CuHg2BS4 (100) [I-4, #82], 10.9 Å film / HSE / IP: 6.21 eV
Ho2O3 (11-20) [P-3m1, #164], 5.4 Å film / GGA-PBEsol (remark: not the ground state) / IP: 3.21 eV
SnS2 [R-3m], sheet, 3 layers / HSE12s / IP: 7.46 eV [observed: SnS2 (P-3m1): ionisation energy = 6.44 eV (single crystal, 300 K, slight surface contamination, possible band bending, XPS)]
CuHgInTe3 (010) [Cm, #8], 4.4 Å film / GGA-PBEsol / IP: 4.73 eV
ordered WSe0.5Te1.5 [Cm, #8], two-dimensional structure, 2 layers / r²SCAN+rVV10 (remark: doubtful) / IP: 4.56 eV
ULa2O6 (11-20) [P-3m1, #164], 7.8 Å film / HSE / IP: 5.37 eV
InGa2As2Sb (100) [Imm2, #44], 6.3 Å film / HLE17 / IP: 5.92 eV
SrTiF6, (110) surface slab, about 9 Å thick (on the ordered crystal's own axes), with Cl for the outermost F / HSE / IP: 6.47 eV